Simulation summary

r2SCAN+rVV10 predicts that the etch step (*Si)2SnF2 + F2(g) → (*Si)SnF3 + *SiF (F2 breaking the Sn-Si back bond; once the site has reacted with 1 F2; Sn in place of the reacting Si atom) on dimerized Si(100)-(2×1) with one terminal Si-F bond per dimer atom (1.18 nm² cell) (remark: its k-points omit Γ, so the gap may be too wide) has a highest occupied level of the slab (before the step, relative to vacuum) of -6.92 eV, a lowest unoccupied level of the slab (before the step, relative to vacuum) of -5.52 eV, a highest occupied level of the slab (after the step, with any gaseous product gone, relative to vacuum) of -7.12 eV and a lowest unoccupied level of the slab (after the step, with any gaseous product gone, relative to vacuum) of -5.51 eV.
LDA on r2SCAN+rVV10 geometries gives the 180° domain wall on (10-10) in wurtzite Al0.583Mg0.278Ta0.139N (the zigzag inversion boundary IDB*, one random arrangement of 216 sites) (remark: not checked against measurements; the walls aren't all flat) a wall energy of 180 mJ/m² and a mean barrier for the wall to move one step, held flat of 258 mJ/m².
ωB97M-V//r2SCAN+rVV10 gives the reaction Ru(EtCp)* + H2 → RuH(EtCp)* + H* (with that H on an atom that held the fragment) on amorphous SiO2 with 4.1 OH per nm², carrying the product of O-H* + Ru(EtCp)(dmpd) → O-Ru(EtCp)* + Hdmpd (1.45 nm² cell) (remark: not checked against measurements; one patch of a glass that a learned potential made; the precursor's own reaction is doubtful; the product is barely a minimum; the reference surface isn't in its lowest form; the reference surface relaxed to a lower form; the slab has a lower form) a reaction energy (from the separated reactants to the adsorbed products) of 0.45 eV.
r2SCAN predicts that S on O's site in monoclinic ZrO2 (space group P21/c) (on the O site with 3 Zr neighbours at a mean 2.09 Å, net spin 1 μB at charge +3 and 0 μB at charge +2, in a metastable form at charge +2) (remark: it has rearranged away from the named sites; one charge is never the lowest (negative U); the host also self-traps holes; such energies were too low in their lab check) has a vertical photoionization energy (hole release from charge +3) of 1.45 eV.
r2SCAN with semicore states predicts that an O atom (bonded to 2 Ga and 1 Zn at 1.82 to 1.97 Å) in amorphous InGaZnO_x (In/Ga/Zn molar ratio 1/2/1) (defect-free, quenched sample 4) (remark: such values missed their lab check; a learned potential made the glass) has a quadrupole coupling C_Q of ¹⁷O of 5.25 MHz.
optB88-vdW//rev-vdW-DF2 gives the SiH₂OH adsorbate on Mo(111) (remark: the same calculation in rev-vdW-DF2 missed its lab check) a formation energy (against H2O(g), SiH4(g) and H2(g)) of -3.25 eV.
PBE0-D3(BJ)//ωB97X-D3(BJ) gives the gas-phase electron-impact dissociative ionization MnI(CO)₂ + e⁻ → CO⁺ + MnI(CO) + 2e⁻ (remark: not checked against measurements) a thermochemical threshold energy at 0 K of 14.75 eV.
ωB97M-V//ωB97X-D3(BJ) predicts that the appearance of F⁺ from gaseous NbFCl₂ under electron impact (co-products: NbCl₂ + 2 e⁻) (remark: not checked against measurements) has a thermochemical threshold energy at 0 K of 23.30 eV.